* ordered Ge0.5Si0.5O2 (P-421m): DFT-PBEsol lattice constant a 4.319 Å, lattice constant c 5.596 Å, density 5.240 g/cm³, mean distance to the nearest neighbour 1.801 Å